Calculated properties

With r2SCAN+rVV10, we obtain for the reaction Y-O + H2 → Y-H + H-O of one molecule with one Y-O bond in vitreous Y₂O₃ (at one 2.28 Å bond picked for a low product, with the attacked Y bonded to 6 O, and the leaving O to 4 Y at angles of 89°, 100° and 134° to the bond, in the product) (remark: a learned potential made the glass; other bonds change too; the attacked bond doesn't fully break) a Bader charge on Y at the site of attack of 2.17 e, a Bader charge of the leaving oxygen of -1.41 e, a Bader effective charge of the attacking H atom from the molecule of -0.68 e and an atoms-in-molecules (AIM) net charge of the transferred hydrogen of 0.60 e.